Calculated properties

* FePS [P21/c]: DFT-PBEsol frequency of the lowest Γ-point optical mode (negative values denote imaginary frequencies) 197.6 cm^-1
* CoPdAg$_{2}$In [P3m1, trigonal], +2.4% biaxial strain in the (0001) plane, other dimensions held: MACE-MPA-0 (machine-learned potential) frequency of the lowest Γ-point optical mode (negative values denote imaginary frequencies) 66.46 cm^-1
* SnPSe [Immm, orthorhombic]: DFT-r2SCAN frequency of the lowest Γ-point optical mode (negative values denote imaginary frequencies) -73.01 cm^-1
* ZrS$_{2}$ [P6$_{3}$mc, hexagonal], -1.5% biaxial strain in the (0001) plane: r²SCAN+D3(BJ) frequency of the lowest Γ-point optical mode (negative values denote imaginary frequencies) 24.09 cm^-1
* KTlS [P21/m]: DFT (LDA) frequency of the lowest Γ-point optical mode (negative values denote imaginary frequencies) 48.26 cm^-1
* Mn$_{6}$GaSn$_{2}$Si$_{3}$ [Cmmm, orthorhombic], at 8 GPa: DFT-PBEsol frequency of the lowest Γ-point optical mode (negative values denote imaginary frequencies) 55.71 cm^-1
* TiNbGe$_{2}$Si$_{2}$ [C2, monoclinic]: DFT-PBEsol frequency of the lowest Γ-point optical mode (negative values denote imaginary frequencies) 125.3 cm^-1, λ 0.206, electronic MFP λ$_{e}$ (T = 300 K) 17.00 nm
* 8H-ZnS [P6$_{3}$mc, hexagonal], -3.6% biaxial strain in the (10-10) plane: DFT-HSE06 frequency of the lowest Γ-point optical mode (negative values denote imaginary frequencies) 31.40 cm^-1
* LaInC [P4/nmm, tetragonal]: DFT-PBEsol frequency of the lowest Γ-point optical mode (negative values denote imaginary frequencies) -65.24 cm^-1
* In$_{3}$Al$_{3}$Sb$_{2}$As$_{4}$ [P3m1, trigonal], -2% biaxial strain in the (11-20) plane: DFT-HSE06 frequency of the lowest Γ-point optical mode (negative values denote imaginary frequencies) 30.49 cm^-1
* CuBC4N4 [P-43m]: r²SCAN+D4 frequency of the lowest Γ-point optical mode (negative values denote imaginary frequencies) 78.38 cm^-1, average high-frequency dielectric constant 3.140, direction-averaged n(0) 1.772, birefringence (n$_{e}$ − n$_{o}$) 0.000
* RbMgAuSe$_{2}$ [Cmme, orthorhombic]: SOGGA frequency of the lowest Γ-point optical mode (negative values denote imaginary frequencies) 29.87 cm^-1, average high-frequency dielectric constant 5.577, direction-averaged n(0) 2.361
* Co3PdC [Pm-3m]: N12 frequency of the lowest Γ-point optical mode (negative values denote imaginary frequencies) 18.97 cm^-1
* Cs$_{2}$ZnO$_{2}$ [Ibam, orthorhombic]: DFT-PBEsol frequency of the lowest Γ-point optical mode (negative values denote imaginary frequencies) 32.03 cm^-1, average high-frequency dielectric constant 3.935, direction-averaged n(0) 1.984
* BaSrAu$_{4}$Ag$_{2}$Zn$_{4}$ [C2/m, monoclinic]: DFT-r2SCAN frequency of the lowest Γ-point optical mode (negative values denote imaginary frequencies) 43.00 cm^-1
* Sc4PdNi2Cu [R-3m], +1% biaxial strain in the (10-10) plane, other dimensions held: MACE-MPA-0 (machine-learned potential) frequency of the lowest Γ-point optical mode (negative values denote imaginary frequencies) 66.98 cm^-1
* Mo$_{3}$WN$_{2}$ [Pmm2, orthorhombic], +2% uniaxial strain along [001], other dimensions held: PET-OMat-S (machine-learned potential) frequency of the lowest Γ-point optical mode (negative values denote imaginary frequencies) 116.6 cm^-1
* Mn$_{2}$RhB$_{2}$ [Cmmm, orthorhombic]: DFT-HSE06 frequency of the lowest Γ-point optical mode (negative values denote imaginary frequencies) 193.0 cm^-1
* CaAuPdGe$_{2}$ [I-4m2, tetragonal]: PET-OMat-S (machine-learned potential) frequency of the lowest Γ-point optical mode (negative values denote imaginary frequencies) 43.66 cm^-1
* Ba$_{4}$MgCd [P4/mmm, tetragonal]: DFT-PBEsol frequency of the lowest Γ-point optical mode (negative values denote imaginary frequencies) 28.77 cm^-1
* In2Ga3P3As2 [R3m]: PET-OMAD-S (machine-learned potential) frequency of the lowest Γ-point optical mode (negative values denote imaginary frequencies) 35.82 cm^-1, average lattice thermal conductivity at 300 K 15.43 W/m·K, κ$_{ph}$(300 K) perpendicular to the c axis 18.22 W/m·K, lattice thermal conductivity κ$_{L}$ along c at 300 K 9.835 W/m·K, average lattice thermal conductivity of the isotopically pure crystal at 300 K 15.61 W/m·K
* Y$_{3}$SbSe$_{2}$ [Immm, orthorhombic], on the lattice of Y3SbTe2: DFT-r2SCAN frequency of the lowest Γ-point optical mode (negative values denote imaginary frequencies) 51.88 cm^-1
* BaNaAuF6 [C2]: SevenNet-0 (machine-learned potential) frequency of the lowest Γ-point optical mode (negative values denote imaginary frequencies) 47.47 cm^-1
* CaLa$_{2}$Zn [P4/mmm, tetragonal], +1.6% biaxial strain in the (100) plane, other dimensions held: DFT-r2SCAN frequency of the lowest Γ-point optical mode (negative values denote imaginary frequencies) 67.04 cm^-1